DFT results

Q: What does HLE16 give for a neutral B vacancy in LiYB4H16 (P-42m) (44-atom cell)?
A: The net μ_spin per cell is 0.998 Bohr magnetons and the max. atomic spin moment ms is 0.559 Bohr magnetons.

Q: What does DFT-PBEsol give for copper-site iridium (Ir_Cu) in stannite copper cadmium tin selenide (I-42m) (1-in-8 replacement) (remark: doubtful: the moment doesn't fit the electron count, so bands are partly filled on this k-mesh)?
A: The net μ_spin per cell is 0.518 Bohr magnetons and the max. atomic spin moment ms is 0.187 Bohr magnetons.

Q: What does rVV10 give for indium-site tin (Sn_In) (site 4 of 4) in orthorhombic In4SSe3 (Pmm2) (1-in-16 replacement) (remark: doubtful: the moment doesn't fit the electron count, so bands are partly filled on this k-mesh)?
A: The net μ_spin per cell is 0.556 Bohr magnetons and the max. atomic spin moment ms is 0.063 Bohr magnetons.

Q: What does GAM give for a neutral phosphorus vacancy (V_P) (7-fold site) in trigonal Ca3Cu2Mg2P4 (P-3m1) (33-atom supercell)?
A: The net μ_spin per cell is 0.937 Bohr magnetons and the max. atomic spin moment ms is 0.033 Bohr magnetons.